At the PBEsol level, orthorhombic La-Ni-Ru compound LaNiRu (Imma) shows an average volume per atom of 17.0 A^3/atom.